Simulation summary

| formula | symmetry | case | method | remark | result |
|---|---|---|---|---|---|
| MnCo7Al6 | R-3 | - | DFT (r2SCAN) | - | heat of formation -0.47 eV/atom |
| chalcanthite (CuSO4·5H2O) | - | (01-1) surface plane | r²SCAN+rVV10 | - | surface formation energy 0.27 J m⁻² |
| ScAlTiO5 | Pnnm | - | DFT (r2SCAN) | - | theoretical direct band gap 4.22 eV |
| orthorhombic GdSc3O6 | P2_12_12_1, No. 19 | - | DFT (r2SCAN) | - | cell volume per atom 12.3 Å³/atom |
| LiCa4B3N6 | Im-3m | - | DFT (r2SCAN) | - | heat of formation -1.34 eV/atom |
| monoclinic MoCoPt2 | P2_1/m, No. 11 | - | DFT (r2SCAN) | - | heat of formation -0.19 eV/atom |
| rhombohedral bismuth chromite | R3c, No. 161 | - | hybrid DFT (HSE06) | - | average altermagnetic splitting ⟨ΔE⟩ from HSE06 0.051 eV |
| FeScO3 | P63cm | (0001) surface | r²SCAN+U | may be polar | surface formation energy 1.46 J m⁻² |
| Ga3CrTe6 | P2/c | - | r²SCAN+rVV10 | - | theoretical band gap 0.00 eV |
| Zn2MnAlO4(OH)6 | P31m | - | DFT (r2SCAN) | - | magnetic moment 0.00 Bohr magnetons per atom |
| orthorhombic LiCdBi | Pnma, No. 62 | - | r²SCAN+D4 | - | G 17 GPa; elastic modulus 42 GPa |
| hexagonal KNbSe2 | P6_3/mmc, No. 194 | - | DFT (r2SCAN) | - | magnetic moment 0.00 Bohr magnetons per atom |
| orthorhombic BaLaCu2O4 | Cmmm, No. 65 | - | hybrid DFT (HSE06) | - | cell volume per atom 15.6 Å³/atom |
| tetragonal Cu2RuO6 | P4_2/mnm, No. 136 | - | DFT (r2SCAN) | - | heat of formation -0.69 eV/atom |
| orthorhombic ThMnSi2 | Cmcm, No. 63 | (170) surface plane | DFT (r2SCAN) | - | surface formation energy 1.29 J m⁻² |
| monoclinic Sn3SiO5 | P2/c, No. 13 | - | r²SCAN+rVV10 | - | crystal density 5.55 g/cm³; decomposition energy ΔE_d (compound minus competing phases) 53 meV per atom; cohesive energy per atom 5.22 eV/atom |
| monoclinic CsCe2Cl6 | C2, No. 5 | - | r²SCAN+U | the magnetic order is undecided | magnetic moment 0.33 Bohr magnetons per atom |
| orthorhombic MoMnSi | Pnma, No. 62 | double counting: fixed, bands: r2scan, kelvin: 600 | r²SCAN+DMFT at 600 K with a fixed double counting | - | magnetic-ion character at the poorer band edge in DMFT, set to 0 if gapless or if a wide band determines the gap 0.00 % |
| YScAl2O6 | I41/a | - | hybrid DFT (HSE06) | - | theoretical direct band gap 6.08 eV |
| LiZn2CoMn2O8 | C2221 | - | r²SCAN+U | - | crystal density 5.31 g/cm³; decomposition energy ΔE_d (compound minus competing phases) 3 meV per atom |
| hexagonal Ag3GaI4 | P6_3mc, No. 186 | - | r²SCAN+rVV10 | - | heat of formation -0.20 eV/atom |
| trigonal CuZr2MoN4 | P321, No. 150 | - | DFT (r2SCAN) | - | heat of formation -1.00 eV/atom |
| tetragonal KAl3Si | I4mm, No. 107 | (100) surface plane | DFT (r2SCAN) | - | surface formation energy 0.63 J m⁻² |
| rhombohedral MgTi4V7O16 | R-3m, No. 166 | - | r²SCAN+U | - | compression modulus 179 GPa |